First-principles data

r2SCAN meta-GGA predicts that NiCu4 in R-3m has a formation energy of 0.0 eV per atom. DFT (PBE) predicts that orthorhombic CaCoSO in Cmcm, #63 has a formation energy of -1.4 eV per atom.